Calculated properties

| crystal | symmetry | case | functional | remark | maximum site-projected spin moment [μB] |
|---|---|---|---|---|---|
| Ti4V3C3N4 | R3m | Mn substituting for V (site 3 of 3), 11.1% Mn | r2SCAN | doubtful | 3.541 |